Simulation summary

| formula | symmetry | case | method | remark | result |
|---|---|---|---|---|---|
| TiSi2 | Fddd | substitutional F on the Si site at a stacking fault on the (001) plane, 1/4[110] translation, with b the shortest axis and c the longest | PBEsol on r2SCAN geometries | not checked against measurements; a lower structure may be missing | segregation energy (on the site nearest the fault plane, negative if bound) -0.218 eV |
| Al replacing one Si atom at a depth of 3.1 Å in Ni-terminated δ-Ni2Si(100) | - | c > a > b cell setting | rev-vdW-DF2 | this method missed its lab check on pure metals | segregation energy (from the like site 3.5 Å deep, negative if this site is favored) 0.09 eV |
| Ir | Fm-3m | Y_Ir at the unstable stacking fault along the 1/6[11-2] slip path on (111) | PBEsol on r2SCAN geometries | not checked against measurements | segregation energy (on the site nearest the fault plane, negative if bound) -0.454 eV |
| C | Fd-3m | substitutional As on the C site at the (111) intrinsic stacking fault, net charge +1 e | HSE06 on r2SCAN geometries (VASP) | not checked against measurements | segregation energy (on the site nearest the fault plane, negative if bound) -0.428 eV |
| I in place of one Mo atom 3.1 Å below the Si-terminated tetragonal MoSi2(112) surface | - | - | rev-vdW-DF2 | this method missed its lab check on pure metals; metastable, as a structure with a displaced host atom lies over 1 eV lower; reference state: metastable, as a structure with a displaced host atom lies lower | segregation energy (from the like site 5.0 Å deep, negative if this site is favored) -0.97 eV |
| IrAl | Pm-3m | iron on an iridium site at an antiphase domain boundary lying on (110), fault vector 1/2[1-11], slid laterally off the ideal configuration | RPBE on r2SCAN geometries | not checked against measurements; the reference site may not be converged; the guest's magnetic state differs between sites | segregation energy (on the site nearest the fault plane, negative if bound) 0.523 eV; segregation energy (on the lowest site near the fault, negative if bound) 0.231 eV |
| SiC | F-43m | V substituting for Si at an extrinsic stacking fault (ESF) on (111), net charge +1 e | HSE06 on r2SCAN geometries | not checked against measurements | segregation energy (on the site nearest the fault plane, negative if bound, from the side of the polar fault on which the guest's energy is lower) 0.188 eV; segregation energy (on the lowest site near the fault, negative if bound, from the side of the polar fault on which the guest's energy is lower) 0.056 eV |
| GaN | P63mc | S replacing N at the I_1 fault, (0001) plane,, net charge +1 e | HSE06 on r2SCAN geometries | not checked against measurements | segregation energy (on the site nearest the fault plane, negative if bound, from the side of the polar fault on which the guest's energy is lower) 0.016 eV; segregation energy (on the lowest site near the fault, negative if bound, from the side of the polar fault on which the guest's energy is lower) -0.027 eV |
| Mo | Im-3m | Ti_Mo at the unstable stacking fault along the 1/2[11-1] slip path on (112) | PBEsol on r2SCAN geometries | not checked against measurements | segregation energy (on the site nearest the fault plane, negative if bound) 0.148 eV; segregation energy (on the lowest site near the fault, negative if bound) 0.117 eV |
| Ru | P63/mmc | Ca on Ru's site at the I2 stacking fault on (0001) | r²SCAN | not checked against measurements; the reference site may not be converged | segregation energy (on the site nearest the fault plane, negative if bound) -1.014 eV |
| AlAs | F-43m | Tl on Al's site at the intrinsic stacking fault on (111), charge 0 | r²SCAN | not checked against measurements | segregation energy (on the site nearest the fault plane, negative if bound) -0.015 eV; segregation energy (on the lowest site near the fault, negative if bound) -0.021 eV; change in the fault energy per 1% of sites (estimated for a dilute random solution) 0.1 mJ/m² |
| Zr | P63/mmc | As on Zr's site at the I2 stacking fault on (0001) | RPBE on r2SCAN geometries | not checked against measurements | segregation energy (on the site nearest the fault plane, negative if bound) -0.424 eV |